DFT results

Crystal; Space group; Case; Method; Theoretical band gap [eV]; experimental value
Cu2HOI; Pnma; -; HSE06; 2.32; -
Hf2ZrS5Se; P3m1, No. 156; (0001) plane strained biaxially by +1.5%, remaining dimensions unchanged; PBE+D3(BJ); 0.59; -
LaLuO3; P3m1; +2.25% shear strain between [0001] and [1-100]; HSE06@PBE; 6.06; unstrained LaLuO3 (perovskite, Pnma): optical gap 5.6 eV
ZnPbO2; P4mm, No. 99; uniaxial strain ε = -2% along [100]; HSE06@PBE; 2.70; -
L21 NbFe2Al; -; -; GW (G0W0 from PBE); 0.00; -
wurtzite zinc selenide; -; -; HSE06@PBE; 2.43; band gap 2.8 eV (wurtzite, 0 K, direct)
CeNi4Cd; F-43m; +1.5% uniaxial strain along [001]; PBE; 0.00; -
cesium tetrachloromercurate; P2_1, No. 4; -; HSE06@PBE; 4.35; -